Simulation summary

* monoclinic YScTa2O8 (P2, No. 3): LDA average volume per atom 11.6 A^3/atom
* trigonal TaNbCN (P3m1, No. 156), biaxial ε_∥ = +1%, (0001) plane: PET-OMat-S (machine-learned potential) average volume per atom 11.2 A^3/atom
* tetragonal Ta5Ge3 (I4/mcm, No. 140): PET-OMAD-S (machine-learned potential) average volume per atom 16.2 A^3/atom
* W3NbS5Se3 (P3m1): r2SCAN+D3(BJ) average volume per atom 19.2 A^3/atom